Calculated properties

compound & space group & system & method & remark & result & experimental value \\
\hline
Ni$_{2}$GaS$_{3}$(010) & Cc, No. 9 & slab thickness = 16.2 Å & r2SCAN & - & average DOS within approximately ±0.2 eV of the Fermi level 0.727 states/eV per atom & - \\
AlGeP & P3m1, No. 156 & - & PBEsol & without LO-TO splitting & ω$_{max}$(Γ) 432 cm-1 & - \\
MoNi$_{2}$ & - & thin film exposing the (001) face, t ≈ 11 Å, outermost Ni atoms replaced with Si & PBEsol & - & mean nearest-neighbour distance 2.548 Å; out-of-plane distance between the outermost atoms 9.430 Å; distance from a substituent to the closest unsubstituted atom of the slab 2.762 Å & - \\
Rh$_{4}$NiIn$_{5}$(110) & P4/mmm, No. 123 & slab thickness = 6.6 Å & HSEsol & - & calculated band-gap energy 0.00 eV & - \\
Rb$_{2}$Cu$_{2}$HfTe$_{4}$ & C222, No. 21 & - & PET-OMat-S (machine-learned potential) & - & enthalpy of formation -0.73 eV atom⁻¹ & - \\
InGaSeTe & P6$_{3}$mc, No. 186 & atomically thin sheet, 1 layer thick & r2SCAN+rVV10 & doubtful & E$_{vac}$ − E$_{VBM}$ 6.13 eV & - \\
MoPtNi$_{2}$ & I4/mmm, No. 139 & neutral vacant molybdenum site (Va$_{\mathrm{Mo}}$), 32-atom supercell, referenced to the pure elements & r2SCAN+rVV10 & - & formation energy 1.18 eV & - \\
Fe$_{3}$PtNi$_{4}$ & P$\bar{1}$, No. 2 & - & PBEsol & - & magnetic moment 1.39 Bohr magnetons per atom & - \\
K$_{3}$NaH$_{4}$S$_{4}$ & P1, No. 1 & - & PBEsol & - & volume 28.0 Å³/atom & - \\
Cs2AgCuO4 & Amm2 & - & PBEsol & without LO-TO splitting & ω$_{max}$(Γ) 624 cm-1 & - \\
MgScPtAu & F$\bar{4}$3m, No. 216 & silver-on-gold substitution (Ag$_{\mathrm{Au}}$), substituted fraction x = 1/16 & r2SCAN & - & cell parameter a 6.544 Å; doped-site bond distance d$_{avg}$, averaged over the 8 nearest neighbours 2.850 Å; atomic volume change ΔΩ/Ω$_{0}$ 0.043 % & - \\
Zr$_{3}$TiN & R$\bar{3}$m, No. 166 & carbon-on-nitrogen substitution (C$_{\mathrm{N}}$), substituted fraction x = 1/7 & HSE06 & - & ΔE$_{sub}$ 2.33 eV & - \\
Ti8Ta2Al4C5Cl & Pm & close pair & r2SCAN & - & average DOS within approximately ±0.4 eV of the Fermi level 0.382 states/eV per atom & - \\
YTa2N4 & Cmcm & neutral C interstitial, 42-atom cell & HSE06 & - & average DOS within approximately ±0.4 eV of the Fermi level 0.009 states/eV per atom & - \\
zinc telluride(10$\bar{1}$0) & P6$_{3}$mc, No. 186 & slab thickness = 11.1 Å & r2SCAN & - & E$_{vac}$ − E$_{CBM}$ 3.61 eV & ZnTe (F-43m): electron affinity = 3.5 eV (300 K) \\
dirubidium chromium tetrachloride & I4/mmm, No. 139 & - & vdW-DF-cx & - & magnetic moment 0.57 Bohr magnetons per atom & - \\
α-PbBiVO$_{5}$ & - & neutral vacant vanadium site (Va$_{\mathrm{V}}$), 32-atom supercell, referenced to the pure elements & PBEsol & - & formation energy 12.51 eV & - \\
In$_{4}$Al$_{2}$PAs$_{5}$ & P3m1, No. 156 & - & SCAN0 & - & calculated largest energy gap near the Fermi level 1.967 eV; calculated HOMO-LUMO gap 1.967 eV & - \\
Sc$_{5}$GeTe$_{5}$ & P$\bar{1}$, No. 2 & bromine-on-tellurium substitution (Br$_{\mathrm{Te}}$) (site 3 of 3), substituted fraction x = 1/15 & PET-OMAD-S (machine-learned potential) & - & ΔE$_{sub}$ -0.27 eV & - \\
Cr$_{3}$Ta$_{2}$NbC$_{6}$ & P3m1, No. 156 & chlorine-on-carbon substitution (Cl$_{\mathrm{C}}$) (site 5 of 6), substituted fraction x = 1/24 & HSE06 & - & total magnetic moment per cell 24.69 Bohr magnetons; maximum site-projected spin moment 2.216 Bohr magnetons & - \\
Ca$_{2}$YLu$_{3}$O$_{8}$ & Cm, No. 8 & - & PBEsol & - & m$_{h}$* (harmonic average over directions) 1.356 m_e; energy relative to the composition-weighted average of CaLu$_{2}$O$_{4}$ and CaY$_{2}$O$_{4}$ in their Cmcm forms 0.872 meV atom⁻¹ & - \\
SnGe$_{6}$Si & Amm2, No. 38 & neutral vacant germanium site (Va$_{\mathrm{Ge}}$) (site 1 of 4), 32-atom supercell, referenced to the pure elements & PBEsol & - & formation energy 1.86 eV & - \\
Zr$_{3}$SSe$_{5}$ & P3m1, No. 156 & neutral vacant sulfur site (Va$_{\mathrm{S}}$), 36-atom simulation cell & DD-RSH-CAM & doubtful: the moment doesn't fit the electron count, so bands are partly filled on this k-mesh & calculated largest energy gap near the Fermi level 0.241 eV; calculated HOMO-LUMO gap 0.000 eV; total magnetic moment per cell 1.5 Bohr magnetons; maximum site-projected spin moment 0.191 Bohr magnetons & - \\
TaWSi$_{4}$ & C2/m, No. 12 & bismuth-on-silicon substitution (Bi$_{\mathrm{Si}}$) (next to 5 Si, 4 Ta and 1 W), substituted fraction x = 1/24 & PBEsol & - & average DOS within approximately ±0.4 eV of the Fermi level 0.249 states/eV per atom & - \\
Ba$_{2}$LaNbO$_{6}$ & C2/m, No. 12 & nickel-on-niobium substitution (Ni$_{\mathrm{Nb}}$), substituted fraction x = 1/4 & r2SCAN & - & total magnetic moment per cell 1 Bohr magnetons; maximum site-projected spin moment 0.299 Bohr magnetons & - \\
SbSeCl & P3m1 & sheet, 3 layers & HSE12 & - & calculated E$_{g}$^dir 0.640 eV & - \\
Ti8In2C3N3 & P-3m1 & W substituting for Ti (next to 6 C), 12.5% W & r2SCAN+SOC & - & average DOS within approximately ±0.4 eV of the Fermi level 0.390 states/eV per atom & - \\
AgZn3InS5 & P1 & Te substituting for S (site 5 of 10), 1 in 20 & HSE06 & - & cell parameter a 6.482 Å; unit-cell parameter b 6.884 Å; lattice parameter c 10.50 Å; doped-site bond distance d$_{avg}$, averaged over the 4 nearest neighbours 2.673 Å; atomic volume change ΔΩ/Ω$_{0}$ 1.823 % & - \\
CsLiPbSe2 & - & (001) film, about 10 Å thick (on the ordered crystal's own axes), with K for the outermost Cs & HSE12 & - & calculated band-gap energy 2.32 eV & - \\
YRh$_{2}$Sn & P6$_{3}$/mmc, No. 194 & indium-on-tin substitution (In$_{\mathrm{Sn}}$), substituted fraction x = 1/8 & PBEsol & - & average DOS within approximately ±0.4 eV of the Fermi level 0.752 states/eV per atom & - \\
TiTaNbIr(110) & F$\bar{4}$3m, No. 216 & slab thickness = 11.2 Å & r2SCAN & - & mean nearest-neighbour distance 2.687 Å; film thickness (nucleus to nucleus) 9.332 Å; minimum atomic pair distance r$_{min}$ 2.617 Å & - \\
Pd5Cu3 & Cmmm & Ag substituting for Cu (next to 2 Cu and 10 Pd), 1 in 12 & PET-MAD-S 1.6 (machine-learned potential) & - & ΔE$_{sub}$ 0.32 eV & - \\